DFT results

1. triclinic GaPSeS₃ [P1], for T = 600 K: r2SCAN frequency at 50% cumulative lattice thermal conductivity 43 cm^-1, frequency at 90% cumulative lattice thermal conductivity 89 cm^-1
2. Sr2ScO3Cl [P4/nmm]: r2SCAN electronic dielectric constant 3.57, ε_ion 22.3, refractive index 1.89, optical birefringence 0.010, optical reflectivity at photon energies below E_g 0.095, electronic polarisability 12.9 Å³ per formula unit
3. rhombohedral Bi₂MgTe₄ [R3̄m], holes: HSE06 + SOC Seebeck coefficient (1e+18 cm⁻³ doping, 300 K) 283 uV/K, Seebeck coefficient (1e+19 cm⁻³ doping, 300 K) 151 uV/K, Seebeck coefficient (1e+20 cm⁻³ doping, 300 K) 79 uV/K, Seebeck coefficient (1e+21 cm⁻³ doping, 300 K) 44 uV/K
4. pyrochlore Y₂Pt₂O₇, conduction-band electrons: HSE06 + SOC Seebeck coefficient (1e+18 cm⁻³ doping, 300 K) -552 uV/K, Seebeck coefficient (1e+19 cm⁻³ doping, 300 K) -355 uV/K, Seebeck coefficient (1e+20 cm⁻³ doping, 300 K) -170 uV/K, Seebeck coefficient (1e+21 cm⁻³ doping, 300 K) -48 uV/K
5. monoclinic Nd₂SiO₅ [P2₁/c], for T = 600 K: r2SCAN median MFP of heat-carrying phonons 14 nm, median group velocity of heat-carrying phonons 3.0 km/s, median τ of heat-carrying phonons 3.7 ps
6. monoclinic Na₂Si₂O₅ [P2₁/c], conduction-band electrons: HSE06 + SOC Seebeck coefficient (1e+18 cm⁻³ doping, 600 K) -494 uV/K, Seebeck coefficient (1e+19 cm⁻³ doping, 600 K) -299 uV/K, Seebeck coefficient (1e+20 cm⁻³ doping, 600 K) -126 uV/K
7. alpha-PbO [P4/nmm], conduction-band electrons: HSE06 + SOC maximum PF/τ at 300 K 4.8 ×10¹⁰ W/(m K² s), maximum PF/τ at 600 K 13 ×10¹⁰ W/(m K² s), maximum PF/τ at 900 K 24 ×10¹⁰ W/(m K² s)
8. tetragonal Ti₃Pt₄Bi₂Sb₂ [I4̄2m]: r2SCAN (remark: signs depend on the cell's orientation) piezoelectric constant e14 -0.37 C m⁻², piezoelectric constant e36 -0.36 C m⁻²
9. BaSrZnP2 [Cmc21]: r2SCAN+rVV10 single-axis rms displacement u_rms (Ba, 0 K) 0.041 Å, single-axis rms displacement u_rms (Sr, 0 K) 0.042 Å, single-axis rms displacement u_rms (Zn, 0 K) 0.050 Å, single-axis rms displacement u_rms (P, 0 K) 0.052 Å
10. monoclinic Rb₂Te₅ [C2/m], conduction-band electrons: r2SCAN + SOC (remark: The undoped crystal's own electrons and holes change the coefficient by 10 μV/K or more up to 10¹⁸ per cm³ at 600 K and up to 10¹⁹ at 900 K, and the second set's often at heavier doping and lower temperature too. Those values hang on the gap, and on giving electrons and holes the same relaxation time. r2SCAN usually makes a gap too narrow. HSE06 gives these bands a gap of 0.76 eV) maximum PF/τ at 300 K 36 ×10¹⁰ W/(m K² s), maximum PF/τ at 600 K 78 ×10¹⁰ W/(m K² s), maximum PF/τ at 900 K 110 ×10¹⁰ W/(m K² s)
11. SrTiF6 [Fm-3m], holes: HSE06 + SOC (remark: The holes are so heavy that they may hop rather than move in bands, which the calculation assumes) maximum PF/τ at 300 K 21 ×10¹⁰ W/(m K² s), maximum PF/τ at 600 K 21 ×10¹⁰ W/(m K² s), maximum PF/τ at 900 K 19 ×10¹⁰ W/(m K² s)
12. monoclinic Hg₂CdS₃ [Cc]: r2SCAN and r2SCAN+rVV10 electronic dielectric constant 8.57, ε_ion 8.48, refractive index 2.93, optical birefringence 0.020, optical reflectivity at photon energies below E_g 0.241, electronic polarisability 26.1 Å³ per formula unit
13. C7H6FNO4 [C2/c]: r2SCAN+rVV10 C phonon band center 915 cm^-1, H phonon band center 1663 cm^-1, O phonon band center 509 cm^-1, N phonon band center 804 cm^-1, F phonon band center 219 cm^-1
14. Zn(AsF6)F [Imma], holes: HSE06 + SOC Seebeck coefficient (1e+18 cm⁻³ doping, 900 K) 750 uV/K, Seebeck coefficient (1e+19 cm⁻³ doping, 900 K) 551 uV/K, Seebeck coefficient (1e+20 cm⁻³ doping, 900 K) 353 uV/K, Seebeck coefficient (1e+21 cm⁻³ doping, 900 K) 158 uV/K
15. Na2BaMg(PO4)2 [P-3], electrons: HSE06 + SOC Seebeck coefficient (1e+18 cm⁻³ doping, 300 K) -393 uV/K, Seebeck coefficient (1e+19 cm⁻³ doping, 300 K) -204 uV/K, Seebeck coefficient (1e+20 cm⁻³ doping, 300 K) -64 uV/K
16. orthorhombic GaPSe₂S₂ [P222]: r2SCAN and r2SCAN+rVV10 (remark: signs depend on the cell's orientation) ionic contribution to the electro-optic coefficient r52 0.56 pm/V, ionic contribution to the electro-optic coefficient r41 0.04 pm/V, ionic contribution to the electro-optic coefficient r63 -0.11 pm/V
17. CaMnTi2O6 [P42mc]: r2SCAN+U total magnetic moment per atom 0.00 Bohr magnetons per atom
18. rhombohedral Pb₂GeI₆ [R3̄m]: r2SCAN+rVV10 (remark: has imaginary modes) phonon ω_min (imaginary modes negative) -41 cm^-1, ω_max 167 cm^-1, highest zone-center longitudinal optical phonon frequency 167 cm^-1
19. orthorhombic CsIn₇S₉ [Pmmn]: r2SCAN+rVV10 single-axis rms displacement u_rms (Cs, 298 K) 0.188 Å, single-axis rms displacement u_rms (In, 298 K) 0.122 Å, single-axis rms displacement u_rms (S, 298 K) 0.121 Å
20. rhombohedral CdHPO₃ [R3̄], for T = 600 K: r2SCAN lattice thermal conductivity 1.2 W/m-K, κ_L (isotopically pure) 1.2 W/m-K, lattice thermal conductivity κ_L for 100 nm grains 1.1 W/m-K, thermal diffusivity of the lattice 0.45 mm²/s, C_V 2.72 MJ/(m³ K), anharmonic phonon line width in % of frequency (heat-capacity-weighted average) 7.6
21. Sr4SbNTe [Cmcm], at 600 K: r2SCAN+rVV10 ω at 50% κ_ph accumulation (100 nm grains) 47 cm^-1, ω at 90% κ_ph accumulation (100 nm grains) 346 cm^-1
22. cubic FrY₃F₁₀ [Fm3̄m]: r2SCAN cell volume per atom 14.4 A^3/atom
23. chalcopyrite CdGeAs₂ [I4̄2d]: r2SCAN+rVV10 orientation-averaged linear CTE (1000 K) 6.7 ×10⁻⁶ K⁻¹, orientation-averaged linear CTE (1300 K) 6.8 ×10⁻⁶ K⁻¹
24. orthorhombic Ca₃In₂P₄ [Pnnm], conduction-band electrons: r2SCAN + SOC Seebeck coefficient (1e+18 cm⁻³ doping, 300 K) -470 uV/K, Seebeck coefficient (1e+19 cm⁻³ doping, 300 K) -277 uV/K, Seebeck coefficient (1e+20 cm⁻³ doping, 300 K) -116 uV/K, Seebeck coefficient (1e+21 cm⁻³ doping, 300 K) -19 uV/K
25. LuTiO₃ perovskite: r2SCAN+U and HSE06 strongest IR peak position 442 cm^-1, integrated intensity of the strongest infrared absorption band 720 km/mol, total intensity of the IR-active modes 4760 km/mol, highest infrared-active longitudinal optical mode frequency 710 cm^-1
26. DyPtSb [F-43m]: r2SCAN electronic dielectric constant 17.9, ε_ion 1.44, refractive index 4.24, optical birefringence 0.000, optical reflectivity at photon energies below E_g 0.382, electronic polarisability 14.4 Å³ per formula unit
27. Ca2AlMoO6 [P21/c]: r2SCAN+U ΔH_f -2.98 eV/atom
28. rhombohedral SrHgO₂ [R3̄m]: r2SCAN calculated direct band gap 3.30 eV, calculated E_g^SOC 2.82 eV
29. K4(CO3)2·3H2O [C2/c]: r2SCAN+rVV10 r.m.s. amplitude of vibration of potassium parallel to the a axis at 298 K 0.138 Å, RMS atomic displacement (K, b axis, 298 K) 0.143 Å, root-mean-square displacement of potassium along the c axis at 298 K 0.123 Å, r.m.s. amplitude of vibration of hydrogen parallel to the a axis at 298 K 0.205 Å, RMS atomic displacement (H, b axis, 298 K) 0.176 Å, root-mean-square displacement of hydrogen along the c axis at 298 K 0.197 Å
30. hexagonal ordered W₀.₇₅Mo₀.₂₅S₂ [P6̄m2], Mo 3d5/2: HSE06 E_B measured from E_VBM 227.41 eV
31. monoclinic CuInF₅ [C2/c]: r2SCAN ω_max 664 cm^-1, highest zone-center longitudinal optical phonon frequency 664 cm^-1, centroid of the phonon DOS 263 cm^-1, Debye temp. (from avg. phonon frequency) 505 K, maximum phonon gap 11 cm^-1, zero-point vibrational energy 48.9 meV/atom
32. monoclinic Sr₂CoTeO₆ [P2₁/c], for T = 600 K: r2SCAN+U frequency at 50% cumulative lattice thermal conductivity 63 cm^-1, frequency at 90% cumulative lattice thermal conductivity 583 cm^-1